formula & system & theory & remark & result \\
\hline
pristine (100) surface of TiN & reaction Hf(MeCp)2Me2 → C14H19Hf* + H* (by C-H scission, on the surface's metal atoms; Hf(MeCp)2Me2 = dimethylbis(methylcyclopentadienyl)hafnium), cell footprint 1.78 nm² & r2SCAN+rVV10 & - & Bader partial charge on the reacting C atom in the transition-state structure -0.40 e; Bader partial charge on the reacting H atom in the transition-state structure -0.26 e \\
clean (110) facet of W & reaction Al(iBu)3 → C12H26Al* + H* (by C-H scission; Al(iBu)3 = triisobutylaluminium) at a full inhibitor layer of (dimethylamino)trimethylsilane (bound by SiMe3(NMe2) → SiC5H14N* + ½ H2; 2.0 per nm²), cell footprint 1.48 nm² & r2SCAN+rVV10 & the inhibitors move aside, over an unknown barrier & Bader partial charge on the reacting C atom in the transition-state structure -0.22 e; Bader partial charge on the reacting H atom in the transition-state structure -0.18 e \\
bare cubic TaN(100), distorted & reaction Mo(PhEt)2 → C16H19Mo* + H* (by C-H scission, on the surface's metal atoms; Mo(PhEt)2 = bis(ethylbenzene)molybdenum), 1.54 nm² cell & r2SCAN+rVV10 & a structure isn't fully relaxed; the ideal slab's distortion is peculiar to this cell & Bader partial charge on the reacting C atom in the transition-state structure -0.47 e; Bader partial charge on the reacting H atom in the transition-state structure -0.14 e \\
amorphous MoO3 with 4.1 OH per nm² (a model of molybdenum's native oxide) & reaction C6H11* + H2O → C6H12O + H* at a full inhibitor layer of 3-hexyne (bound by hexyne + H* → C6H11*; 2.7 per nm²), 1.46 nm² cell & r2SCAN+rVV10 & an unconfirmed saddle; one patch of a glass that a learned potential made & Bader partial charge on the reacting C atom in the transition-state structure -0.39 e; Bader partial charge on the reacting H atom in the transition-state structure 0.59 e \\
clean (0001) facet of Ru & reaction Ru(tmm)(CO)3 → Ru(tmm)(CO)2* + CO* (Ru(tmm)(CO)3 = tricarbonyl(trimethylenemethane)ruthenium) at a full inhibitor layer of p-toluidine (bound by toluidine → C7H8N* + ½ H2; 1.9 per nm²), less one molecule per cell,, cell footprint 1.57 nm² & r2SCAN+rVV10 & an unconfirmed saddle & Bader partial charge on the reacting C atom in the transition-state structure 0.75 e \\
clean (111) facet of Pt & reaction Ru(tmm)(CO)3 → C7H5O3Ru* + H* (by C-H scission; Ru(tmm)(CO)3 = tricarbonyl(trimethylenemethane)ruthenium) at a full inhibitor layer of pyridine (bound by pyridine → C5H4N* + ½ H2; 4.2 per nm²), cell footprint 1.67 nm² & r2SCAN+rVV10 & the inhibitors move aside, over an unknown barrier & Bader partial charge on the reacting C atom in the transition-state structure -0.15 e; Bader partial charge on the reacting H atom in the transition-state structure 0.03 e \\
bare W-terminated WC(0001) & reaction Ru(tmm)(CO)3 → C7H5O3Ru* + H* (by C-H scission; Ru(tmm)(CO)3 = tricarbonyl(trimethylenemethane)ruthenium), cell footprint 0.88 nm² & r2SCAN+rVV10 & - & Bader partial charge on the reacting C atom in the transition-state structure -0.60 e; Bader partial charge on the reacting H atom in the transition-state structure -0.17 e \\
bare a-HfO2 & reaction Ru(dmbd)(CO)3 → RuC9H10O3* (in which its C bonds to the surface's O; Ru(dmbd)(CO)3 = tricarbonyl(2,3-dimethylbutadiene)ruthenium), cell footprint 1.19 nm² & r2SCAN+rVV10 & one patch of a glass that a learned potential made & Bader partial charge on the reacting C atom in the transition-state structure 1.05 e \\
clean (111) facet of Cu & reaction Al(iBu)3 → AlC8H18* + C4H8* + H* (in which further bonds part too; Al(iBu)3 = triisobutylaluminium), cell footprint 1.48 nm² & r2SCAN+rVV10 & - & Bader partial charge on the reacting C atom in the transition-state structure 0.00 e; Bader partial charge on the reacting H atom in the transition-state structure -0.25 e \\
OH-terminated wz-CoO(0001), 5.7 bridge-bonded OH per nm², a model for cobalt's native oxide & reaction O-H* + Ru(EtCp)2 → O-Ru(EtCp)* + EtCpH (Ru(EtCp)2 = bis(ethylcyclopentadienyl)ruthenium) at a full inhibitor layer of butylphosphonic acid (bound by BuPO3H2 → PC4H10O3* + H*; 2.8 per nm²), less one molecule per cell,, cell footprint 1.40 nm² & r2SCAN+rVV10 & an unconfirmed saddle & Bader partial charge on the reacting C atom in the transition-state structure -0.23 e \\